Computed values

* wurtzite aluminium nitride (P6_3mc, #186), beryllium-germanium pair (Be(Al)–Ge(Al)), charge +1, spin 1/2, about C1 symmetry, nucleus: Al with 4 N at 1.86 to 1.90 Å, 1.89 Å from the atom with the most spin: PBEsol on HSE06 geometries (remark: the isotropic part lacks core polarization) isotropic ²⁷Al HFCC -21.4 MHz, b(²⁷Al) = (A_∥ − A_iso)/2 0.77 MHz
* alpha-aluminum(III) oxide, silicon-zirconium pair (Si(Al)–Zr(Al)), charge -1, spin 1/2, about C1 symmetry, nucleus: Al with 6 O at 1.73 to 2.03 Å, 2.89 Å from the atom with the most spin: PBEsol on HSE06 geometries (remark: this charge is never the stable one; the isotropic part lacks core polarization) isotropic ²⁷Al HFCC 46.2 MHz, b(²⁷Al) = (A_∥ − A_iso)/2 0.71 MHz